- LaYTa2O8 in P2, +1.2% shear strain between [010] and [001]: HSE mean nearest-neighbour distance 1.987 angstrom, minimum first-shell distance around Y 2.283 angstrom, largest Y–ligand distance in the first coordination shell 2.692 angstrom
- Sb$_{4}$Te$_{3}$ in R-3m, [11-20], [0001] shear strain component = +1.8%: r²SCAN mean nearest-neighbour distance 3.006 angstrom, minimum first-shell distance around Sb 2.921 angstrom, largest Sb–ligand distance in the first coordination shell 3.185 angstrom
- BaBrSbSr in R3m, fixed BaSrSbI cell: HSE mean nearest-neighbour distance 3.428 angstrom, Br-site bond length averaged over the 6 nearest neighbours 3.672 angstrom
- HfTa$_{2}$VC$_{3}$ (hafnium tantalum vanadium carbide) in R3m, ε$_{biax}$ = +2% in the (0001) plane, all other strains zero: r²SCAN mean nearest-neighbour distance 2.188 angstrom, minimum first-shell distance around Ta 2.237 angstrom, largest Ta–ligand distance in the first coordination shell 2.335 angstrom
- K2Cd in P6/mmm, on the lattice of K2Ag: r²SCAN mean nearest-neighbour distance 3.530 angstrom, Cd-site bond length averaged over the 14 nearest neighbours 3.878 angstrom
- hexagonal CW in P-6m2, [1-100] axis strained by +2.4%, remaining dimensions unchanged: r²SCAN mean nearest-neighbour distance 2.210 angstrom, minimum first-shell distance around W 2.210 angstrom, largest W–ligand distance in the first coordination shell 2.226 angstrom
- CaRuO$_{4}$ (calcium ruthenium oxide) in I4$_{1}$/amd, ε$_{biax}$ = -3% in the (001) plane, all other strains zero: r²SCAN mean nearest-neighbour distance 1.849 angstrom, minimum first-shell distance around Ru 1.761 angstrom, largest Ru–ligand distance in the first coordination shell 1.761 angstrom
- Mo2V2STe7 in P3m1, +1% uniaxial strain along [0001], other dimensions held: rev-vdW-DF2 mean nearest-neighbour distance 2.662 angstrom, minimum first-shell distance around Mo 2.726 angstrom, largest Mo–ligand distance in the first coordination shell 2.728 angstrom
- CSiTiV in P-3m1, [0001] axis strained by -2.4%, remaining dimensions unchanged: r²SCAN mean nearest-neighbour distance 2.174 angstrom, minimum first-shell distance around V 2.032 angstrom, largest V–ligand distance in the first coordination shell 2.032 angstrom
- intermetallic Al$_{3}$Cu$_{4}$ in I4/mmm, fixed Ti$_{3}$Cu$_{4}$ cell: r²SCAN mean nearest-neighbour distance 2.572 angstrom, average first-shell bond length around the Al site 2.786 angstrom
- Lu$_{2}$SSe$_{2}$ in Immm, [001] axis strained by +2%, remaining dimensions unchanged: r²SCAN mean nearest-neighbour distance 2.748 angstrom, minimum first-shell distance around Lu 2.720 angstrom, largest Lu–ligand distance in the first coordination shell 2.802 angstrom
- Heusler MnCo2Si in Fm-3m, +2.4% biaxial strain in the (001) plane, other dimensions held: GGA-PBEsol mean nearest-neighbour distance 2.445 angstrom, minimum first-shell distance around Si 2.445 angstrom, largest Si–ligand distance in the first coordination shell 2.445 angstrom
- intermetallic Ta$_{4}$Pt$_{5}$ in I4/mmm, fixed Ta$_{4}$Co$_{5}$ cell: r²SCAN mean nearest-neighbour distance 2.639 angstrom, Pt-site bond length averaged over the 12 nearest neighbours 2.664 angstrom
- GdNi2P2 in I4/mmm, +1.6% uniaxial strain along [100], other dimensions held: GGA-PBEsol mean nearest-neighbour distance 2.399 angstrom, minimum first-shell distance around Ni 2.253 angstrom, largest Ni–ligand distance in the first coordination shell 2.275 angstrom
- intermetallic Ti$_{2}$NiAl$_{3}$ in R-3m, fixed Hf$_{2}$NiAl$_{3}$ cell: r²SCAN mean nearest-neighbour distance 2.694 angstrom, Ti-site bond length averaged over the 16 nearest neighbours 3.054 angstrom
- Cd$_{2}$WVN$_{4}$ (cadmium tungsten vanadium nitride) in P-6m2, fixed Cd$_{2}$WMoN$_{4}$ cell: r²SCAN mean nearest-neighbour distance 2.186 angstrom, V-site bond length averaged over the 6 nearest neighbours 2.074 angstrom
- intermetallic Ag$_{8}$Li in P-3m1, fixed Ag$_{8}$Cu cell: r²SCAN mean nearest-neighbour distance 2.829 angstrom, Li-site bond length averaged over the 12 nearest neighbours 2.813 angstrom
- intermetallic Mn$_{2}$Fe$_{3}$Pt$_{5}$ in P4/mmm, fixed Mn$_{2}$Fe$_{3}$Ni$_{5}$ cell: GGA-PBEsol (remark: doubtful) mean nearest-neighbour distance 2.448 angstrom, Pt-site bond length averaged over the 12 nearest neighbours 2.470 angstrom
- InO$_{3}$Sb in Pnma, [010], [001] shear strain component = +1.2%: HSE mean nearest-neighbour distance 2.053 angstrom, minimum first-shell distance around Sb 2.004 angstrom, largest Sb–ligand distance in the first coordination shell 2.046 angstrom
- Cd$_{2}$GeO$_{4}$ in I4/mmm, fixed Pb$_{2}$GeO$_{4}$ cell: r²SCAN mean nearest-neighbour distance 2.125 angstrom, Cd-site bond length averaged over the 9 nearest neighbours 2.693 angstrom
- intermetallic TaTiIr$_{10}$ in Pmmm, ε$_{biax}$ = +2% in the (001) plane, all other strains zero: r²SCAN mean nearest-neighbour distance 2.736 angstrom, minimum first-shell distance around Ti 2.719 angstrom, largest Ti–ligand distance in the first coordination shell 2.793 angstrom
- FeI$_{3}$ (iron iodide) in P6$_{3}$/mcm, fixed RuI$_{3}$ cell: r²SCAN+rVV10 mean nearest-neighbour distance 2.744 angstrom, Fe-site bond length averaged over the 6 nearest neighbours 2.744 angstrom
- Cd$_{2}$Mg$_{4}$S$_{5}$Se in P3m1, [11-20], [0001] shear strain component = +4.5%: HSE mean nearest-neighbour distance 2.484 angstrom, minimum first-shell distance around Se 2.575 angstrom, largest Se–ligand distance in the first coordination shell 2.608 angstrom
- intermetallic Pd$_{6}$AuCu in P4/mmm, [001] axis strained by +2.4%, remaining dimensions unchanged: r²SCAN mean nearest-neighbour distance 2.738 angstrom, minimum first-shell distance around Cu 2.731 angstrom, largest Cu–ligand distance in the first coordination shell 2.761 angstrom